Calculated properties

1. Mg₃FeO₄ (#140): r2SCAN+U mean discharge potential against lithium with a lower cut-off of 1.5 V 1.71 V, specific capacity Q for Li at potentials ≥ 1.5 V 174 mAh/g, volumetric change when discharged against lithium to a 1.5 V cut-off 15 %, theoretical Fe redox share of the capacity, assuming full reduction 100 %